Simulation summary

ordered W0.5Mo0.5O3 in No. 74 (+0.5% [010] uniaxial strain) was studied in AM05 (remark: doubtful: the gap is so narrow that the bands may be crossed or inverted), where its calculated band-gap energy equals 0.03 eV. Hf3Si3As8 in No. 5 was studied in GGA-PBE, where its calculated band-gap energy equals 0.00 eV. Within GGA-PBE, ordered Ga0.25Al0.75P0.75As0.25 in No. 8 (-1% (001) biaxial strain) is found to have a calculated band-gap energy of 1.39 eV. Rb2Sr2Cl3I3 in Pmmm was studied in LAK, where its calculated band-gap energy equals 3.99 eV. Within HSE06@PBE, an atomically thin sheet of lead monoselenide is found to have a calculated band-gap energy of 1.72 eV. Within GGA-PBE, LaAgTa2O7 in No. 119 (-2% [110] uniaxial strain) is found to have a calculated band-gap energy of 1.57 eV. Within r²SCAN, MgCd2S3 in No. 186 (6 GPa) is found to have a calculated band-gap energy of 2.35 eV. Ba2PbAs2 in No. 36 (at the lattice parameters of Ba2CdAs2) was studied in GGA-PBEsol, where its calculated band-gap energy equals 0.00 eV.